Simulation summary

Compound  Symmetry  Case  Method  Atomic volume [Å³ per atom]
TaHfPd2Se6  Cm  spin-unpolarized  r2SCAN+rVV10  22.7
Al2ZrO5  P-1  -  r2SCAN  11.3
Al2MgTeSe3  P2/m  -  r2SCAN+rVV10  25.9
Rh3TaSi  Pnma  -  r2SCAN  14.0
GaAl2MoTe6  Pnma  -  r2SCAN+rVV10  28.4
WTiO5  P4/nmm  -  r2SCAN+rVV10  13.4
SO  P1  -  r2SCAN+rVV10  19.9
Ca3LaFe4Si4  P4mm  -  r2SCAN  19.6